ωB97X-D3(BJ) gives the gas-phase conversion of InCl3 to In(HCOO)Cl2 via protonolysis by HCOOH with release of HCl a bond length r(In–Cl) (reactant 1, reacting bond) of 2.28 angstrom, an In–Cl Mayer bond order in the first reactant (reacting bond) of 1.06, a Hirshfeld atomic charge on indium in reactant 1 of 0.67 e, a r(H-O) for the reacting bond of reactant 2 of 0.97 angstrom and a H–O Mayer bond order in the second reactant (reacting bond) of 0.95.

ωB97X-D3(BJ) gives an intermediate of the gas-phase ligand exchange InCl3 + BH3 → InHCl2 + BH2Cl (singlet, with both the old and the new bonds) an In-Cl bond length (bond that breaks during the reaction) of 2.43 angstrom, a MBO(In–Cl) for the bond broken during the reaction of 0.54, a B-H bond length (bond that breaks during the reaction) of 1.30 angstrom, a MBO(B–H) for the bond broken during the reaction of 0.62, an In–H distance (bond formed in the reaction) of 1.92 angstrom and a bond order (Mayer) of the In–H bond formed on going from reactants to products of 0.33.